Calculated properties

[r2SCAN+rVV10] Tl8PbSnTe6 in I4/m: formation enthalpy = -0.36 eV per atom
[r2SCAN] Ba3WO6 in Fm-3m, cubic: formation enthalpy = -2.84 eV per atom
[PBEsol] Pt3In7 in Im-3m, cubic: formation enthalpy = -0.45 eV per atom
[r2SCAN+U] Ba24Mn7SbO40 in Imm2: formation enthalpy = -2.63 eV per atom
[r2SCAN] Y5Ge2Sb2 in Cmce: formation enthalpy = -1.15 eV per atom
[r2SCAN+rVV10] Tb32MgPo31 in Pm-3m: formation enthalpy = -1.13 eV per atom
[r2SCAN] La2Pt6Si in R-3m, rhombohedral: formation enthalpy = -0.96 eV per atom
[r2SCAN] RuPt7 in Fm-3m, cubic: formation enthalpy = 0.03 eV per atom
[r2SCAN] Heusler Pd2TiSn: formation enthalpy = -0.61 eV per atom
[r2SCAN] HfZrGe4 in Amm2, orthorhombic: formation enthalpy = -0.55 eV per atom
[HSE06] Cd2ZnSe3 in Imm2, orthorhombic: formation enthalpy = -0.79 eV per atom
[r2SCAN+rVV10] Ba(PF6)2 in P-4m2: formation enthalpy = -3.16 eV per atom
[r2SCAN+rVV10] AgCuZnGeTe4 in I-4, tetragonal: formation enthalpy = -0.18 eV per atom
[r2SCAN] CaNi2Hg in Pmma, orthorhombic: formation enthalpy = -0.25 eV per atom
[r2SCAN+rVV10] Cd3Te2S in P3m1, trigonal: formation enthalpy = -0.56 eV per atom
[r2SCAN] Pb7BeSn24Te32 in R3m, rhombohedral: formation enthalpy = -0.31 eV per atom
[r2SCAN] Hf24SnGe7O64 in P-42m, tetragonal: formation enthalpy = -3.29 eV per atom
[r2SCAN+rVV10] YSc2AsTe3 in P21/m, monoclinic: formation enthalpy = -1.50 eV per atom
[r2SCAN] V2C in P-3m1, trigonal: formation enthalpy = -0.56 eV per atom; vs measured: V2C (phase not stated): formation enthalpy = -146 kJ/mol (298 K)
[PBEsol] Ta3AlC in Cmcm, orthorhombic: formation enthalpy = -0.48 eV per atom
[r2SCAN] Rb3MnBr5 in I4/mcm, tetragonal: formation enthalpy = -1.76 eV per atom
[r2SCAN] Pt2Cd in I41/amd: formation enthalpy = -0.30 eV per atom
[r2SCAN+rVV10] Ag2BiO3 in Pnn2, orthorhombic: formation enthalpy = -0.68 eV per atom
[HSE06] PbCu16Cd7Si8S32 in Cm, monoclinic: formation enthalpy = -0.65 eV per atom
[r2SCAN+rVV10] ZrTiTe4 in P2/m, monoclinic: formation enthalpy = -0.93 eV per atom
[r2SCAN+rVV10] HfGe2O6 in P42/mnm: formation enthalpy = -2.46 eV per atom
[HSE06] Sr6NbO8 in Fm-3m, cubic: formation enthalpy = -2.77 eV per atom
[r2SCAN] Ta3Al in Pm-3n, cubic: formation enthalpy = -0.15 eV per atom; vs measured: Ta3Al (phase not stated): formation enthalpy = -37.2 kJ/mol (298 K, Knudsen effusion mass spectrometry)
[r2SCAN+rVV10] Cd5In2Se8 in I-4m2, tetragonal: formation enthalpy = -0.71 eV per atom
[r2SCAN] ScNi12B6 in Cmc21: formation enthalpy = -0.35 eV per atom
[r2SCAN+U+rVV10] Ba3Ni6V2O8(AsO4)4 in P1, triclinic: formation enthalpy = -1.99 eV per atom
[r2SCAN] HfCuSiAs in P4/nmm, tetragonal: formation enthalpy = -0.59 eV per atom